## C14H8Fe2N6O4S4 (P-1), at 6 GPa
SCAN results
largest spin moment on one atom: 2.636 μB

## Cd4 Mg1 Se8 Zn3 (P3m1)
GW (G0W0 from PBE) results
computed band gap: 1.50 eV

## Au1 Ca1 Ge2 (Cmcm), on the lattice of SrAuGe2
DFT (PBEsol) results
density of states within about 0.2 eV of the Fermi level: 0.377 states/eV per atom

## Li2HgSiS2Se2 (Fmm2)
DFT-LDA results
formation energy: -0.84 eV/atom

## C8H9NS (P-1)
r2SCAN+D3(BJ) results
volume: 10.0 Å³/atom

## Au4 Ca1 Sb2 (R-3m)
SOGGA results
density of states within about 0.2 eV of the Fermi level: 0.213 states/eV per atom

## Ca2LaNbO6 (P21/c), -1% uniaxial strain along [001]
hybrid DFT (HSE06) results
computed smallest direct gap: 5.051 eV

## Co3 Fe2 Pd4 (C2/m)
optPBE-vdW results
net magnetic moment: 1.35 μB/atom